We ran MACE-MPA-0 (machine-learned potential) on WTi$_3$O$_8$ (space group Cm) (-0.8% biaxial strain in the (001) plane) and found that its ΔE vs. the undeformed cell is 0.971 meV per atom and its average in-plane normal stress (+ tensile, − compressive) is -1.545 GPa.